Computed values

Formula & Symmetry & Case & Method & Remark & Result \\
\hline
ScTaAl$_4$ & F$\bar{4}$3m & neutral vacant scandium site, 24-atom supercell, referenced to the pure elements & PBEsol & - & formation enthalpy 3.6 eV \\
BaAl2Ga2O7 & P63/m & - & HISS & doubtful & directionally averaged hole effective mass (harmonic mean) 2.065 mₑ \\